| Crystal | Case | Functional | Remark | Result |
|---|---|---|---|---|
| hydroxylated (101) face of α-cristobalite (SiO2) bearing 4.9 Q³ silanols per nm² | etch step (*O)2GeF2 + HF(g) + H2O(g) → (*O)GeF3 + *OH + H2O(g) (HF breaking the Ge-O back bond, with H2O as the proton's relay; once the site has reacted with 1 HF; Ge in place of the reacting Si atom), 1.63 nm² surface cell | HSE06-D3(BJ)//r2SCAN+rVV10 | not checked against measurements; other bonds change too | energy of the separated products relative to the separated reactants for the best site found -0.21 eV |
| elementary step Al(CH3)2* + RuCl2(CO)3* → Al(CH3)2Cl* + RuCl(CO)3* on Al/Ru-terminated RuAl(110) | - | RPBE//rev-vdW-DF2 | this method puts whole depositions too far uphill | ΔE_r (each adsorbed species calculated separately) -0.49 eV |
| otherwise clean InAs(110) | reaction AsH2* → AsH* + H* (decomposition of an adsorbed fragment; the group's H moves to a surface As atom that is three or more bonds from its site) at two bonded surface atoms (In-AsH2 and As-H), 1.57 nm² cell | r2SCAN+rVV10 | not checked against measurements; the surface rearranged as it relaxed | E_rxn 0.88 eV; reaction energy to the product at the most stable site found 1.39 eV |
| reaction Mo((CH3)3CN)2(N(CH3)2)* → Mo((CH3)3CN)(N(CH3)2)* + (CH3)3CN* on Si-terminated Mo5Si3(110) | - | RPBE//rev-vdW-DF2 | this method puts whole depositions too far uphill; a ligand is bound by another atom than usual | ΔE_r (each adsorbed species calculated separately) -0.98 eV |
| H-passivated Ge(001)-(2×1) | reaction GeCl4(g) + H* → GeCl3* + HCl(g) (exchange with a surface group; the two bonds swap partners) at a surface Ge atom, 2.56 nm² surface cell | rev-vdW-DF2//r2SCAN+rVV10 | not checked against measurements | reaction energy ΔE, separated reactants → separated products -0.55 eV |
| reaction AlClF2* → AlClF* + F* on Al-terminated D023-ZrAl3(110) | - | r2SCAN+rVV10//rev-vdW-DF2 | this method puts whole depositions too far uphill | ΔE_r (each adsorbed species calculated separately) 0.32 eV |
| the reaction Ti(CH3)Cl3* + SiI3* → Ti(CH3)Cl2* + SiClI3* on Si-terminated C49-TiSi2(021) (axes a < c < b) | - | RPBE//rev-vdW-DF2 | this method puts whole depositions too far uphill; an adsorbed state has a lower form, perhaps behind a barrier; the surface itself rearranges; an adsorbate has partly split | ΔE_r (each adsorbed species calculated separately) 0.23 eV |
| the reaction SiClF2* → SiF2* + Cl* on Mo/Si-terminated tetragonal MoSi2(110) | - | optB88-vdW//rev-vdW-DF2 | not checked against measurements | ΔE_r (each adsorbed species calculated separately) 0.03 eV |
| reaction SiF* → F* + Si* on Si-terminated ZrSi2(021) (axes c < a < b) | - | rev-vdW-DF2 | not checked against measurements | ΔE_r (each adsorbed species calculated separately) 0.03 eV |
| SiH2N(CH3)2(ads) → N(CH3)2(ads) + SiH2(ads) on mixed-terminated (Co/Si) CoSi2(110) | - | RPBE//rev-vdW-DF2 | not checked against measurements | ΔE_r (each adsorbed species calculated separately) -0.20 eV |
| non-crystalline LaAlO3 | reaction Al-O + H2O → Al-OH + H-O of one molecule with one Al-O bond, lowest obtained in a survey of bonds of the same type | rev-vdW-DF2 on r2SCAN+rVV10 geometries | the same calculation in r2SCAN+rVV10 missed its lab check on reaction energies; a learned potential made the glass; the search is unsure in glasses with a metal; the attacked bond doesn't fully break; the energy may include a settling of the glass | energy of reaction from the separated gas molecule and glass, negative when energetically favored -1.32 eV |
| reaction cyclo[CCHCHCHCH]* → CHCHCHCHC* on Si-terminated HfSi(210) (axes b < c < a) | - | rev-vdW-DF2 | not checked against measurements | ΔE_r (each adsorbed species calculated separately) 0.33 eV |
| clean silicon (001) 2×1 surface under an equibiaxial in-plane strain of +1.5% | reaction Pb (adatom) + Si (top layer) → Pb (top layer) + Si (adatom) (an adatom's exchange into the top layer), 2.44 nm² surface cell | RPBE//r2SCAN+rVV10 | not checked against measurements; a bare dimer is flat rather than buckled in some state; on this stretched face a flat dimer may be lower | E_rxn 0.58 eV; reaction energy to the product at the most stable site found 0.38 eV |
| N2H4* → NH2NH* + H* on Ir(111) precovered with 2.9 PF3/nm² | surface cell area 1.03 nm² | optB88-vdW//rev-vdW-DF2 | not checked against measurements | ΔE_r (each adsorbed species calculated separately) -0.16 eV |
| amorphous Si2N2O with 1.7 × 10¹⁴ NH2/cm², 3.4 × 10¹⁴ OH/cm² and 3.4 × 10¹⁴ NH/cm² | etch step (*NH)2(*O)Si(OH) + HF(g) + HF(g) → (*NH)2(*O)SiF + HF(g) + H2O(g) (HF replacing OH, with a second HF as the proton's relay), fourfold-coordinated Si, initially 1.62/1.66 Å from its O neighbors and 1.70/1.73 Å from its N neighbors, 1.62 Å bond dissociates, 1.18 nm² simulation cell | r2SCAN+rVV10 | not checked against measurements; its edge-sharing tetrahedra may be unusually reactive; one patch of a glass that a learned potential made; one site of one small amorphous model; the surface is metastable, as it has a lower form | overall reaction energy (isolated reactants to isolated products) -0.28 eV; final-state energy relative to the separated reactants (products still adsorbed) -1.16 eV; energy required to desorb both gaseous products 0.88 eV |
| Mo(CH2CHCH2)(CO)2(ads) → Mo(CO)2(ads) + CH2CHCH2(ads) on Mo(111) | - | rev-vdW-DF2 | this method puts whole depositions too far uphill | ΔE_r (each adsorbed species calculated separately) 0.38 eV |